Computed values

When Ni2GaSnAl intermetallic (space group P21/m) is calculated with GGA-PBEsol, the E_form is -0.40 eV atom⁻¹.
We ran MACE-MPA-0 (machine-learned potential) on In3ScO6 (space group R-3) and found that its compression modulus is 149 GPa.
When Pb2AlTaO6 (lead aluminum tantalum oxide) (space group P4/mmm) is calculated with GGA-PBEsol (remark: doubtful), the average electron effective mass is 0.41 m_e.
When tungsten diarsenide (space group C2/m) ((001)-plane biaxial strain: +2.4%, cell clamped out of plane) is calculated with r²SCAN, the DOS within ~0.2 eV of EF is 0.425 states/eV per atom, the total energy per atom referenced to zero strain is 19.96 meV atom⁻¹ and the half-trace of the in-plane stress tensor (compression negative) is 7.338 GPa.
We ran HSE on MgPt6Ga intermetallic (space group P4/mmm) and found that its calculated Eg is 0.00 eV.
When VPt2S6 (vanadium platinum sulfide) (space group R-3) (FM state) is calculated with r2SCAN+rVV10, the a is 6.050 Å, the c is 15.71 Å, the density ρ is 6.335 g/cc and the ⟨dNN⟩ is 2.390 Å.
When KScC2O6 (space group R-3) (on the lattice of KTlC2O6) is calculated with r²SCAN, the strong-absorption onset (α = 10 μm⁻¹) is 5.152 eV, the R(589 nm) is 6.550 %, the refractive index n (λ = 589 nm) is 1.688, the k at 589 nm is 0.000, the refractive index n (λ = 193 nm) is 1.897 and the k at 193 nm is 0.912.
When C5H7N3O3 (space group P21/c) (pressurized to 4 GPa) is calculated with r2SCAN+D3(BJ) (remark: doubtful: two programs disagree under rVV10), the unit cell dimension b is 15.00 Å.
When ordered Hf0.5Ti0.5O2 (space group P-421m) ((001)-plane biaxial strain: -0.8%) is calculated with GGA-PBEsol, the calculated Eg is 2.35 eV. Measurements on Hf0.5Ti0.5O2 (orthorhombic, Pbcn) find an optical gap of 3.42 eV (nanostructure, nanocrystalline sputtered film, allowed indirect transition, optical transmission).
When LuNbN2 (space group P63/mmc) is calculated with PBEsol+DMFT, the largest paramagnetic-state d-shell local moment at long times is 0.000 μB and the maximum equal-time d-shell moment is 1.579 μB.
We ran r²SCAN on gallium orthoniobate (space group Cmmm) and found that its E_form is -2.53 eV atom⁻¹.
We ran r²SCAN on MoGa intermetallic (space group Pm-3m) and found that its DOS within ~0.2 eV of EF is 0.901 states/eV per atom, its average Fermi velocity is 5.502 10⁵ m/s and its total-energy difference E − E_I41/amd is 69.56 meV atom⁻¹.
We ran optPBE-vdW on RbCdInCl6 (rubidium cadmium indium chloride) (space group P312) and found that its E_form is -1.52 eV atom⁻¹.
We ran HSE06+D3(BJ) on VPtTe4 (vanadium platinum telluride) (space group P2/m) and found that its magnetic moment is 0.31 Bohr magnetons per atom.
When C10H16N2O2 (space group P-1) (at 0.5 GPa) is calculated with r²SCAN, the calculated smallest direct gap is 3.348 eV.
We ran PET-OMAD-S (machine-learned potential) on MgZn3Se3Te (space group Imm2) and found that its compression modulus is 53 GPa.
When MgTi2Pt9 intermetallic (space group P4/mmm) is calculated with HSE, the DOS within ~0.4 eV of EF is 0.411 states/eV per atom.
When TaPtS3Se (space group P3m1) is calculated with LDA (VWN), the DOS within ~0.2 eV of EF is 0.361 states/eV per atom.
When Lu4FeZn3 intermetallic (space group P4/mmm) is calculated with GGA-PBEsol, the atomic volume is 19.2 Å^3/atom.
When a 2D sheet of argentous fluoride (+2% in-plane biaxial strain) is calculated with LAK, the electron affinity is 4.80 eV.
When Mn3Pt2Fe3 intermetallic (space group R-3m) (pressurized to 3 GPa) is calculated with GGA-PBEsol (remark: not the ground state), the DOS within ~0.2 eV of EF is 1.077 states/eV per atom, the spin polarization near the Fermi level is 7.39 % and the highest spin moment of any atom is 3.035 μB.
We ran rev-vdW-DF2 on Ta2MoSe2Te4 (space group P3m1) and found that its E_form is -0.36 eV atom⁻¹.
When ordered LaYO2I1.5Br0.5 (space group I4mm) is calculated with r2SCAN+D3(BJ), the calculated Eg is 3.93 eV.
We ran LDA on ordered Ba0.75Sr0.25Mg (space group P4/mmm) (uniaxially strained by +3% along [001], zero transverse strain) (remark: doubtful) and found that its total energy per atom referenced to zero strain is 3.062 meV atom⁻¹.